Calculated properties

InGa3AlP5 in Cm, monoclinic | r²SCAN-L (remark: doubtful: it includes the strain energy of another functional's geometry) | formation energy referenced to the Imm2 phases of Ga4AlP5 and In4AlP5: 11.73 meV/atom
In3GaAlP5 in Cm, monoclinic | hybrid DFT (HSE06) (remark: doubtful: it includes the strain energy of another functional's geometry) | formation energy referenced to the Imm2 phases of Ga4AlP5 and In4AlP5: 7.598 meV/atom
In2Ga2AlP5 in Imm2, orthorhombic | DFT (LDA) (remark: doubtful: it includes the strain energy of another functional's geometry) | formation energy referenced to the Imm2 phases of Ga4AlP5 and In4AlP5: 6.116 meV/atom